Computed values

Within linear response in r2SCAN, Sc3MgO (space group Pm-3m) is found to have an electron-phonon coupling strength of 0.21.

Within HSE06, Ca4Ti3SnSi4O20 (space group P-1) is found to have a calculated bandgap energy of 4.95 eV.